AgPS2 in P4mm / GAM / frequency of the lowest Γ-point optical mode (negative values denote imaginary frequencies) -376.2 cm^-1